DFT results

According to r2SCAN+SOC, Hf substituting for Nb (14-fold site) in Ti2Nb5Mo (space group I4/mmm) (1 in 20) has a N(E) within ~0.4 eV of EF of 1.383 states/eV per atom.